First-principles data

Calculations on the reaction CuI* + H* → Cu* + HI* on Al-terminated θ-CuAl2(001) precovered with 19.2 H per nm² (1.46 nm² of surface per periodic cell) with harmonic transition-state theory on optB88-vdW//rev-vdW-DF2 (remark: the same calculation in rev-vdW-DF2 missed its lab check on clean surfaces' barriers; the layer rearranges into a higher form than its reference, and a lower one may exist; the path's real top is probably higher; only an estimate, as no saddle converged) yield a log10 of the forward rate constant in site⁻¹ s⁻¹ at 200 °C and unit coverages of -6.5, a log10 of the forward rate constant in site⁻¹ s⁻¹ at 300 °C and unit coverages of -3.2 and a log10 of the forward rate constant in site⁻¹ s⁻¹ at 400 °C and unit coverages of -0.9. Calculations on an In_Ge-Li_i pair in Ge (global-minimum configuration found for each charge state) with r2SCAN yield a lowest principal elastic dipole moment at charge 0 (positive sign: defect expands the lattice) of 7.5 eV, a second-largest principal component of the elastic dipole tensor for charge state 0 (positive if the defect expands the lattice) of 7.5 eV and a largest principal value of the elastic dipole tensor in charge state 0 (positive for lattice expansion) of 9.3 eV.